Simulation summary

r2SCAN+U gives the (10-10) facet of spherocobaltite (CoCO<sub>3</sub>) (terminated by O over CoCO, from the bulk band edges) an IP of 6.84 eV.
HSE06 gives MgSnAsP (110) (Cc) (terminated by half a layer of As over Mg, As and Sn, from the bulk band edges) an IP of 4.87 eV.
r2SCAN+U predicts that Sr<sub>2</sub>CrNbO<sub>6</sub> (111) (Fm-3m) (terminated by half a layer of Cr over SrO<sub>3</sub>, from the bulk band edges) has an IP of 4.02 eV.
HSE06 gives Mg<sub>2</sub>NiTa<sub>2</sub>O<sub>8</sub> (110) (C2/c) (terminated by O over O, from the bulk band edges) an IP of 7.80 eV.
r2SCAN+U predicts that HfMoO<sub>4</sub> (010) (C2/m) (terminated by O over HfMoO<sub>2</sub>, from the bulk band edges) has an IP of 6.51 eV.
HSE06 gives the (001) facet of stranskiite (CuZn<sub>2</sub>(AsO<sub>4</sub>)<sub>2</sub>) (terminated by O over O and Zn, from the bulk band edges) an IP of 8.91 eV.
HSE06 predicts that SrP<sub>7</sub> (001) (P2<sub>1</sub>/c) (terminated by P over P, P, P, P and P, from the bulk band edges) has an IP of 5.77 eV.
HSE06 gives HfZr<sub>3</sub>O<sub>8</sub> (001) (I-42m) (terminated by 2 O over HfZr, from the bulk band edges) an IP of 8.98 eV.
r2SCAN+rVV10 gives BaSrMgAsP (010) (Cmc2<sub>1</sub>) (terminated by Ba over P, from the bulk band edges) an IP of 2.74 eV.
r²SCAN gives Mg<sub>3</sub>V<sub>2</sub>O<sub>8</sub> (110) (Cmce) (terminated by O over half a layer of O and MgVO, from the bulk band edges) an IP of 8.22 eV.
r²SCAN predicts that α-Sr<sub>2</sub>P<sub>2</sub>O<sub>7</sub> (011) (terminated by Sr over O, from the bulk band edges) has an IP of 5.39 eV.
r2SCAN+rVV10 gives Sr<sub>3</sub>As<sub>4</sub> (010) (Fdd2) (terminated by SrAs over SrAs<sub>2</sub>, from the bulk band edges) an IP of 3.62 eV.
HSE06 predicts that the (111) facet of Bi<sub>2</sub>O<sub>2</sub>(SeO<sub>4</sub>) (Ccce) (terminated by O over 2 Bi, from the bulk band edges) has an IP of 6.95 eV.
r²SCAN gives Sr<sub>2</sub>GaTaO<sub>6</sub> (110) (I4/m) (terminated by Sr<sub>2</sub>O<sub>2</sub> over O, from the bulk band edges) an IP of 4.38 eV.
r²SCAN gives BiCuMgS<sub>3</sub> (100) (P2<sub>1</sub>/m) (terminated by S over Mg, from the bulk band edges) an IP of 4.66 eV.
HSE06 predicts that C<sub>7</sub>H<sub>7</sub>LaN<sub>2</sub>O<sub>8</sub> (01-1) (P-1) (terminated by O over H (out of HN), CH, O (out of HO), half a layer of C, CO, H (out of HO), N (out of HN), N and C, from the bulk band edges) has an IP of 8.60 eV.
HSE06 predicts that Ba<sub>3</sub>Hf<sub>2</sub>TiO<sub>9</sub> (10-12) (P-3m1) (terminated by half a layer of O over Ba<sub>3</sub>Hf<sub>2</sub>TiO<sub>3</sub>, from the bulk band edges) has an IP of 5.77 eV.
r²SCAN predicts that the (010) surface of monoclinic Cu2GeS3 (Cc) (ending in CuGeS2 over Cu2S2, from the bulk band edges) has an IP of 5.15 eV.
r²SCAN predicts that ullmannite-type IrSbSe (110) (terminated by Se over Ir<sub>2</sub>SbSe, from the bulk band edges) has an IP of 5.32 eV.
HSE06 gives Sr<sub>2</sub>Ga<sub>2</sub>S<sub>5</sub> (010) (Pbca) (terminated by S over S and 2 Sr, from the bulk band edges) an IP of 5.67 eV.
r²SCAN predicts that the (10-12) facet of strontium hexaaluminate (SrAl<sub>12</sub>O<sub>19</sub>) (terminated by half a layer of Al over AlO, from the bulk band edges) has an IP of 6.38 eV.
r²SCAN gives BaMgF<sub>4</sub> (110) (Cmc2<sub>1</sub>) (terminated by F over Ba, from the bulk band edges) an IP of 7.47 eV.
r²SCAN predicts that Sr<sub>3</sub>Co(CN)<sub>3</sub> (11-20) (P6<sub>3</sub>/m) (terminated by N (out of SrN) over Sr (out of SrN), N (out of SrN), C, Sr (out of SrN) and SrCN, from the bulk band edges) has an IP of 2.52 eV.
HSE06 gives C<sub>6</sub>H<sub>3</sub>Li<sub>2</sub>N<sub>3</sub>O<sub>7</sub> (10-1) (P2<sub>1</sub>) (terminated by H (out of LiH) over H (out of NH), CO (out of LiCO<sub>2</sub>N), CH, half a layer of O, LiON (out of LiCO<sub>2</sub>N), C, O, N (out of NH), CON, Li (out of LiH) and O, from the bulk band edges) an IP of 7.60 eV.
HSE06 gives CoP<sub>2</sub> (100) (P2<sub>1</sub>/c) (terminated by P over Co, from the bulk band edges) an IP of 5.87 eV.
HSE06 predicts that La<sub>2</sub>Zr<sub>2</sub>O<sub>7</sub> (111) (C2/m) (terminated by O over O and La, from the bulk band edges) has an IP of 6.61 eV.
r²SCAN predicts that B3 ZnO (110) (terminated by ZnO over ZnO, from the bulk band edges) has an IP of 6.12 eV. Experimentally, ZnO (P63mc) has an ionisation energy of 8 eV (approximate).
r²SCAN predicts that YAlO<sub>3</sub> (100) (Pnma) (terminated by 2 O over Y, from the bulk band edges) has an IP of 7.05 eV.
HSE06 gives BaAg<sub>2</sub>Te<sub>2</sub> (210) (Pnma) (terminated by 2 Ag over Ba, from the bulk band edges) an IP of 4.38 eV.
r2SCAN+U gives ilmenite CoTiO<sub>3</sub> (10-11) (terminated by O over Co, from the bulk band edges) an IP of 6.31 eV.
r2SCAN+rVV10 predicts that RbSb<sub>2</sub> (20-1) (C2/m) (terminated by Rb over Sb, from the bulk band edges) has an IP of 2.80 eV.
HSE06 predicts that alpha-Hf<sub>2</sub>O(PO<sub>4</sub>)<sub>2</sub> (10-1) (terminated by HfO<sub>3</sub> over O, from the bulk band edges) has an IP of 8.27 eV.